Simulation summary

PBEsol on rescaled r2SCAN geometries run on TaAs [#109], free-standing (001) nanofilm (thickness 1.17 nm), 8-atomic-layer asymmetric slab, ordered F adsorption on the Ta-terminated top side at 8.4 × 10¹⁴ atoms/cm², 300 K, conduction along the low-conductance in-plane <100> axis (remark: not checked against measurements) finished: ballistic conductance per width = 3.56 G₀/nm, ballistic conductance per cross-sectional area = 0.237 ×10¹⁵ S/m², ratio to the bulk's ballistic conductance per area = 5.85, ratio to the bulk's conductivity (at the same constant relaxation time) = 3.85
RPBE on rescaled r2SCAN geometries run on RuAl [Pm-3m], free-standing 1.12 nm thick (111) film, 13 atomic layers, both faces Al-terminated, with 6.5 F atoms/nm² adsorbed in an ordered layer on the top face, 300 K, current along [10-1] (remark: not checked against measurements) finished: ballistic conductance per width (Fermi level shifted by -0.2 eV) = 12.1 G₀/nm, ballistic conductance per width (Fermi level shifted by -0.1 eV) = 11.5 G₀/nm, ballistic conductance per width (Fermi level shifted by +0.1 eV) = 9.35 G₀/nm, ballistic conductance per width (Fermi level shifted by +0.2 eV) = 8.14 G₀/nm
PBEsol on rescaled r2SCAN geometries run on Os2Al3 [#139], free-standing (110) nanofilm (thickness 2.2 nm), 10 atomic layers thick, [1-10] transport direction, T = 300 K (remark: not checked against measurements) finished: ballistic conductance per width = 14.6 G₀/nm, ballistic conductance per cross-sectional area = 0.516 ×10¹⁵ S/m², ratio to the bulk's ballistic conductance per area = 0.891, ratio to the bulk's conductivity (at the same constant relaxation time) = 0.513
PBEsol + non-self-consistent spin-orbit coupling on rescaled r2SCAN geometries run on ZrSi2 [Cmcm], free-standing 1.83 nm thick (001) film, 10 atomic layers, 300 K, current along [100] (remark: not checked against measurements) finished: ballistic conductance per width (Fermi level shifted by -0.2 eV) = 8.18 G₀/nm, ballistic conductance per width (Fermi level shifted by -0.1 eV) = 7.41 G₀/nm, ballistic conductance per width (Fermi level shifted by +0.1 eV) = 4.81 G₀/nm, ballistic conductance per width (Fermi level shifted by +0.2 eV) = 3.65 G₀/nm
PBEsol on rescaled r2SCAN geometries run on Pd2Al3 [P-3m1], free-standing 2.06 nm thick (0001) film, 20 atomic layers, both faces Al-terminated and cut 1.02 Å above the next Pd layer, 300 K, current along [1-100] (remark: not checked against measurements) finished: ballistic conductance per width (Fermi level shifted by -0.2 eV) = 15.0 G₀/nm, ballistic conductance per width (Fermi level shifted by -0.1 eV) = 14.2 G₀/nm, ballistic conductance per width (Fermi level shifted by +0.1 eV) = 13.9 G₀/nm, ballistic conductance per width (Fermi level shifted by +0.2 eV) = 14.0 G₀/nm
DFT-r2SCAN run on TiSi2 [#63], free-standing (001) nanofilm (thickness 0.71 nm), 4 atomic layers thick, [1-10] transport direction, T = 300 K (remark: not checked against measurements) finished: ballistic conductance per width (Fermi level shifted by -0.2 eV) = 5.04 G₀/nm, ballistic conductance per width (Fermi level shifted by -0.1 eV) = 5.38 G₀/nm, ballistic conductance per width (Fermi level shifted by +0.1 eV) = 4.22 G₀/nm, ballistic conductance per width (Fermi level shifted by +0.2 eV) = 3.17 G₀/nm
RPBE on rescaled r2SCAN geometries run on PtAl2 [#225], free-standing (110) nanofilm (thickness 1.46 nm), 7 atomic layers thick, [1-10] transport direction, T = 300 K (remark: not checked against measurements) finished: ballistic conductance per width (Fermi level shifted by -0.2 eV) = 11.9 G₀/nm, ballistic conductance per width (Fermi level shifted by -0.1 eV) = 12.4 G₀/nm, ballistic conductance per width (Fermi level shifted by +0.1 eV) = 12.6 G₀/nm, ballistic conductance per width (Fermi level shifted by +0.2 eV) = 13.1 G₀/nm
DFT-r2SCAN run on Al3Ir [P63/mmc], free-standing 3.1 nm thick (0001) film, 24 atomic layers, both faces Al-terminated and cut 1.32 Å above the next Al/Ir layer, 300 K, current along [1-100] (remark: not checked against measurements; magnetic here, unlike the bulk, perhaps spuriously) finished: ballistic conductance per width (Fermi level shifted by -0.2 eV) = 11.1 G₀/nm, ballistic conductance per width (Fermi level shifted by -0.1 eV) = 11.3 G₀/nm, ballistic conductance per width (Fermi level shifted by +0.1 eV) = 11.1 G₀/nm, ballistic conductance per width (Fermi level shifted by +0.2 eV) = 11.0 G₀/nm
DFT-r2SCAN run on CuAl2 [#140], free-standing (100) nanofilm (thickness 1.1 nm), ordered nitrogen adsorption at 3.5 atoms/nm² on the upper face of a slab of 11 atomic planes, each side ending in Al initially 1.09 Å from the Al plane beneath, conduction along [010] at 300 K (remark: not checked against measurements; partly reconstructed from the ideal cut) finished: ballistic conductance per width = 8.76 G₀/nm, ballistic conductance per cross-sectional area = 0.617 ×10¹⁵ S/m², ratio to the bulk's ballistic conductance per area = 0.665, ratio to the bulk's conductivity (at the same constant relaxation time) = 0.371, ratio to the clean film's ballistic conductance (along the same crystal direction) = 0.752